* DyPt3Ga2 (space group No. 194): r2SCAN, Reuss's bound at 300 K r2SCAN Reuss-averaged bulk modulus at 300 K 145.2 GPa
* CsIn2C4 (space group No. 51): r2SCAN+rVV10 solar absorptivity of a planar surface 38 %, −ε_1/ε_2 at 633 nm 0.23, optical reflectivity at a wavelength of 633 nm 66 %, visible light transmittance of a film 10 nm thick 43 %, reflectivity difference ΔR between polarisations at λ = 633 nm 33 points, intermediate-to-maximum principal plasma frequency ratio 0.98
* ZrBrCl (space group R3m): r2SCAN+rVV10 calculated density 4.95 g/cm³, ΔE vs. competing phases 3 meV atom⁻¹, cohesive energy E_c 4.69 eV per atom
* KLaSiSe4 (space group No. 4): r2SCAN+rVV10 calculated density 4.31 g/cm³, ΔE vs. competing phases -43 meV atom⁻¹, cohesive energy E_c 4.47 eV per atom
* Ni3CdN (space group No. 221): r²SCAN dω/dP of the highest-frequency Γ-point mode 5.91 cm⁻¹ per GPa, mode Grüneisen parameter γ_i for the highest zone-centre optical mode 2.33, minimum Grüneisen parameter of zone-center modes above 50 cm⁻¹ 1.49, bulk modulus K under hydrostatic loading 202 GPa, maximum zone-center phonon frequency without the nonanalytic correction 511 cm^-1
* Na2SiH6 (space group No. 164): r²SCAN net magnetization 0.00 μ_B/atom
* AcH3 (space group No. 176): LDA inverse absorption coefficient α⁻¹ at 30.4 nm from time-dependent density functional theory 78.6 nm, inverse absorption coefficient α⁻¹ at 58.4 nm from time-dependent density functional theory 13.9 nm, TD-DFT reflectivity R at λ = 30.4 nm 0.28 %, TD-DFT reflectivity R at λ = 58.4 nm 2.9 %, optical penetration depth at 30.4 nm divided by that at 58.4 nm 5.7
* BaHI (space group No. 129): r2SCAN+rVV10 pressure coefficient of the mean refractive index 25.47 10⁻³ per GPa, maximum stress-optic coefficient 9.66 per TPa, max. AOFM for longitudinal acoustic waves 34.29 10⁻¹⁵ s³/kg, maximum Brillouin figure of merit n⁷p²/(ρv) 340 10⁻⁹ m² s/kg